Calculated properties

When S on O's site next to Zr on Hf's site in monoclinic HfO2 (P21/c) (charge -1, spin 1/2, on the O site with 3 Hf at a mean 2.08 Å, about C1 symmetry, nucleus: Zr with 6 O at 2.18 to 2.28 Å and 1 S at 2.40 Å, part of the defect and with the most spin) is calculated with HSE06, the Voronoi spin population of the atom is 0.481 electrons, the local s-channel spin population (PAW-sphere projection) is 0.039 electrons, the p contribution to the site's PAW-sphere spin magnetisation is -0.001 electrons, the d-orbital spin population in the atom's PAW sphere is 0.357 electrons and the N$_f$↑ − N$_f$↓ in the atom's PAW sphere is 0.001 electrons. When the gold-indium pair (Au$_\text{Si}$–In$_\text{Si}$) in silicon (charge -1, spin 1/2, about Cs symmetry, nucleus: Si with 4 Si at 2.36 Å, 3.82 Å from the atom with the most spin, mean of 2 alike) is calculated with PBEsol on HSE06 geometries, the Voronoi spin population of the atom is 0.028 electrons. We ran r2SCAN on HSE06 geometries on the sulfur-titanium pair (S$_\text{C}$–Ti$_\text{Si}$) in 4H-silicon carbide (4H polytype, charge 0, spin 1, on the quasi-cubic site of C and the quasi-cubic site of Si, about C3v symmetry, nucleus: Si with 4 C at 1.81 to 1.91 Å, 3.17 Å from the atom with the most spin, mean of 6 alike) and found that its Voronoi spin population of the atom is 0.016 electrons. We ran r2SCAN on HSE06 geometries on the germanium-hafnium pair (Ge$_\text{Zr}$–Hf$_\text{Zr}$) in m-zirconia (charge +1, spin 1/2, about C1 symmetry, nucleus: Hf with 7 O at 2.02 to 2.26 Å, part of the defect, 2.13 Å from the atom with the most spin) and found that its Voronoi spin population of the atom is -0.013 electrons. We ran PBEsol on HSE06 geometries on Au on Hf's site in HfZrO4 (Pc) (polar orthorhombic phase, Hf and Zr in alternate (001) planes, charge -2, spin 1/2, about C1 symmetry, nucleus: Hf with 7 O at 2.05 to 2.26 Å, 3.68 Å from the atom with the most spin) and found that its Voronoi spin population of the atom is 0.004 electrons. When the silicon-hydrogen pair (Si$_\text{Ge}$–H$_\text{i}$) in germanium (at the measured lattice, charge 0, spin 1/2, about C3v symmetry, nucleus: Ge with 4 Ge at 2.44 to 2.45 Å, 7.66 Å from the atom with the most spin, mean of 3 alike) is calculated with HSE06 (remark: this charge is never the stable one; probably depends on the cell's size), the Voronoi spin population of the atom is 0.008 electrons, the local s-channel spin population (PAW-sphere projection) is 0.002 electrons and the p contribution to the site's PAW-sphere spin magnetisation is 0.002 electrons.